{"compound": "amorphous HfO2 on monolayer WS2", "system": "model's 31 S atoms bonded to three W in the monolayer WS2 in a stack", "method": "PBEsol on HSE06+D3(BJ) geometries", "remark": "atoms' shifts narrowly missed their lab check; one small model of the interface", "mean initial-state S 2p binding-energy shift (relative to the mean line inside the monolayer WS2) [eV]": 0.00, "lowest initial-state S 2p binding-energy shift (relative to the mean line inside the monolayer WS2) [eV]": -0.11, "highest initial-state S 2p binding-energy shift (relative to the mean line inside the monolayer WS2) [eV]": 0.15}